Simulation summary

Crystal; Case; Theory; Remark; Result
HfO2:Ba (Pca2₁, 3.12% cation-site substitution, 1.56% of O sites vacant for charge balance); (111) film at -2% biaxial strain, one quasi-random Hf31BaO63 cell, single domain, axis 1 the long one and 3 along the polarization as counted from fluorite; r²SCAN; not checked against measurements; "elastic constant C44 96 GPa; elastic constant C55 95 GPa; elastic constant C66 132 GPa"
polar orthorhombic (Pca21) HfO2 with Si on 6.25% of the cation sites; (001) film at -1% biaxial strain, one quasi-random Hf30Si2O64 cell; HSE06 on r²SCAN+rVV10 geometries; not checked against measurements; calculated band gap (counting any defect levels) 6.1 eV
amorphous Si3N4 film surface with NH2 and NH site densities of 4.3 and 4.3 nm⁻², respectively; "reaction [C2H3O2]* + HfCp(NMe2)3 → NMe2* + [C2H3O2]Hf(C5H5)(NMe2)2 (HfCp(NMe2)3 = (cyclopentadienyl)tris(dimethylamido)hafnium) at a full inhibitor layer of acetic acid (bound by AcOH + NH2* → C2H3O2* + NH3; 4.3 per nm²), less one molecule per cell,, 1.16 nm² cell, gas at 10 Pa"; transition-state theory on HSE06-D3(BJ)//r²SCAN+rVV10; "not checked against measurements; from a constrained structure, not a true saddle; its edge-sharing tetrahedra may be unusually reactive; one patch of a glass that a learned potential made; the separated products may be too high; the slab has a lower form; with estimated vibrations"; "log10 of the net rate per site in s⁻¹, ignoring competing reactions (150 °C) -16.0; log10 of the net rate per site in s⁻¹, ignoring competing reactions (250 °C) -13.9; log10 of the net rate per site in s⁻¹, ignoring competing reactions (350 °C) -12.5"
ion-pair production in the gas phase (e + TaO(OH)3 → Ta(OH)3⁺ + O⁻ + e); -; B2GP-PLYP-D3(BJ)//ωB97X-D3(BJ); not checked against measurements; thermochemical threshold energy at 0 K 13.04 eV
aqueous cleavage of the Zn-O bond of Zn(OH)(H2O)2-OIn(OH)2(H2O) (a cluster model of an oxide of In, Ga, Zn or Sn, such as IGZO or ITO) by oxalic acid; 3 further explicit waters, etchant at 1 mol/L, a path on which the metal first binds the new group; LC-ωPBE-D3(BJ)/SMD//B3LYP-D4; "this method missed its lab check; no saddle was found, so a constrained structure stands in for it; includes the metal's uptake of water; the metal may hold too few waters; forms with a further bridge, which can be much lower, were left out"; Gibbs energy of the third transition state relative to the separated reactants (Zn-O breaks, 25 °C) -57.6 kJ/mol
Si40C44H60 model of a-SiC:H at 42 at% H; reaction Si-H + NH3 → Si-NH2 + H2 of one molecule with one Si-H bond, at one 1.49 Å bond picked as typical, with the attacked Si bonded to 2 H and 2 C, and the leaving H to 1 Si; r²SCAN+rVV10; "not checked against measurements; the glass is a bond-switching model"; energy of the molecule beside the bond before it reacts (relative to the free gas and the empty glass) -0.09 eV
clean Si(100)-p(2×2) with buckled dimers; reaction PH2(tBu) → PH(tBu)* + H* (PH2(tBu) = (tert-butyl)phosphine), 1.18 nm² cell; rev-vdW-DF2//r²SCAN+rVV10; "r2SCAN+rVV10 missed its lab check on barriers; a lower path may exist"; "activation barrier (from the adsorbed state) 0.49 eV; transition-state energy (relative to the separated reactants) -1.11 eV"
peroxide defect formed by hole self-trapping (charge state +2) in a-InGaZnO4 (cooling rate 270 K/ps); on atoms within a few Å of an O site at the top of the valence band, originally bonded to Ga at 1.82 Å, Zn at 1.86 Å, In at 2.24 Å; r²SCAN; "a learned potential made the glass; not checked against measurements, and a related check on crystals missed; one site in one model; the holes would rather be in the valence band"; "transition level below conduction band (+2/0) 1.73 eV; transition level above valence band (+2/0) -0.25 eV"